Simulation summary

At the r2SCAN level, trigonal CoNi2Sb6 (space group No. 162) shows a R(450 nm) of 67 %, a R(550 nm) of 67 %, a R(633 nm) of 66 % and a R(650 nm) of 66 %. At the r2SCAN level, tetragonal NiPdSb (space group No. 129) shows a R(450 nm) of 42 %, a R(550 nm) of 47 %, a R(633 nm) of 57 % and a R(650 nm) of 58 %. At the r2SCAN level, tetragonal Ba2Ag3ZnSn4 (space group No. 115) shows a R(450 nm) of 50 %, a R(550 nm) of 47 %, a R(633 nm) of 42 % and a R(650 nm) of 44 %. According to r2SCAN, rhombohedral CaAu4Ga2Al (space group No. 166) has a R(450 nm) of 67 %, a R(550 nm) of 69 %, a R(633 nm) of 67 % and a R(650 nm) of 68 %. At the r2SCAN level, orthorhombic IrSe2 (space group No. 62) shows a R(450 nm) of 47 %, a R(550 nm) of 45 %, a R(633 nm) of 45 % and a R(650 nm) of 46 %. At the r2SCAN level, tetragonal Rh3Ir2Zn (space group No. 123) shows a R(450 nm) of 72 %, a R(550 nm) of 77 %, a R(633 nm) of 75 % and a R(650 nm) of 74 %. According to r2SCAN, tetragonal Pd14InGa (space group No. 123) has a R(450 nm) of 60 %, a R(550 nm) of 65 %, a R(633 nm) of 69 % and a R(650 nm) of 69 %. According to r2SCAN, tetragonal TcAuAl2 (space group No. 123) has a R(450 nm) of 32 %, a R(550 nm) of 47 %, a R(633 nm) of 52 % and a R(650 nm) of 52 %. At the r2SCAN level, tetragonal Pd4CuInP (space group No. 123) shows a R(450 nm) of 54 %, a R(550 nm) of 59 %, a R(633 nm) of 55 % and a R(650 nm) of 55 %. At the r2SCAN level, orthorhombic ScTi2N3 (space group No. 71) shows a R(450 nm) of 14 %, a R(550 nm) of 24 %, a R(633 nm) of 71 % and a R(650 nm) of 76 %. At the r2SCAN level, monoclinic ZnGaAl (space group No. 12) shows a R(450 nm) of 85 %, a R(550 nm) of 85 %, a R(633 nm) of 83 % and a R(650 nm) of 83 %. According to r2SCAN, rhombohedral Y2PtAl6Si4 (space group No. 166) has a R(450 nm) of 45 %, a R(550 nm) of 53 %, a R(633 nm) of 54 % and a R(650 nm) of 53 %. At the r2SCAN level, hexagonal ScZrAu2Ga2 (space group No. 187) shows a R(450 nm) of 48 %, a R(550 nm) of 52 %, a R(633 nm) of 54 % and a R(650 nm) of 55 %. According to r2SCAN, Ca2Co5B4 (space group Fmmm) has a R(450 nm) of 43 %, a R(550 nm) of 50 %, a R(633 nm) of 48 % and a R(650 nm) of 48 %. According to r2SCAN, tetragonal Sc2Zr2BiAs (space group No. 107) has a R(450 nm) of 38 %, a R(550 nm) of 44 %, a R(633 nm) of 50 % and a R(650 nm) of 49 %. According to r2SCAN, hexagonal Mg3NiAl3Si2 (space group No. 189) has a R(450 nm) of 59 %, a R(550 nm) of 59 %, a R(633 nm) of 66 % and a R(650 nm) of 66 %. At the r2SCAN level, Ho2Ni3Si5 (space group Ibam) shows a R(450 nm) of 48 %, a R(550 nm) of 48 %, a R(633 nm) of 48 % and a R(650 nm) of 49 %. According to r2SCAN, Y6As5Se (space group C2/m) has a R(450 nm) of 35 %, a R(550 nm) of 35 %, a R(633 nm) of 33 % and a R(650 nm) of 33 %. At the r2SCAN level, tetragonal Ta4NiGe (space group No. 124) shows a R(450 nm) of 52 %, a R(550 nm) of 54 %, a R(633 nm) of 54 % and a R(650 nm) of 54 %. According to r2SCAN, Sc3CuGa3 (space group C2/m) has a R(450 nm) of 42 %, a R(550 nm) of 48 %, a R(633 nm) of 50 % and a R(650 nm) of 51 %. At the r2SCAN level, rhombohedral MgCu (space group No. 166) shows a R(450 nm) of 64 %, a R(550 nm) of 72 %, a R(633 nm) of 77 % and a R(650 nm) of 77 %. At the r2SCAN level, rocksalt InSe (space group No. 225) shows a R(450 nm) of 38 %, a R(550 nm) of 19 %, a R(633 nm) of 2 % and a R(650 nm) of 19 %. At the r2SCAN level, cubic SrCaInAl (space group No. 216) shows a R(450 nm) of 62 %, a R(550 nm) of 55 %, a R(633 nm) of 63 % and a R(650 nm) of 63 %. At the r2SCAN level, orthorhombic Pd3Cu2Au3 (space group No. 71) shows a R(450 nm) of 54 %, a R(550 nm) of 58 %, a R(633 nm) of 62 % and a R(650 nm) of 62 %. At the r2SCAN level, tetragonal Ca2Sc2Ge2O (space group No. 139) shows a R(450 nm) of 44 %, a R(550 nm) of 37 %, a R(633 nm) of 39 % and a R(650 nm) of 40 %. At the r2SCAN level, trigonal BaGa2H2 (space group No. 164) shows a R(450 nm) of 41 %, a R(550 nm) of 39 %, a R(633 nm) of 39 % and a R(650 nm) of 39 %. At the r2SCAN level, SrLaGe4 (space group I-4m2) shows a R(450 nm) of 46 %, a R(550 nm) of 48 %, a R(633 nm) of 52 % and a R(650 nm) of 52 %. At the r2SCAN level, monoclinic PdGa6Al (space group No. 12) shows a R(450 nm) of 74 %, a R(550 nm) of 73 %, a R(633 nm) of 72 % and a R(650 nm) of 72 %. According to r2SCAN, orthorhombic Ti3AlB4 (space group No. 47) has a R(450 nm) of 46 %, a R(550 nm) of 49 %, a R(633 nm) of 53 % and a R(650 nm) of 53 %. At the r2SCAN level, tetragonal MgCuAg2 (space group No. 119) shows a R(450 nm) of 43 %, a R(550 nm) of 86 %, a R(633 nm) of 93 % and a R(650 nm) of 94 %. At the r2SCAN level, orthorhombic Ca4PtGe3 (space group No. 25) shows a R(450 nm) of 42 %, a R(550 nm) of 44 %, a R(633 nm) of 39 % and a R(650 nm) of 39 %. According to r2SCAN, W7Mo (space group R-3m) has a R(450 nm) of 52 %, a R(550 nm) of 56 %, a R(633 nm) of 55 % and a R(650 nm) of 54 %.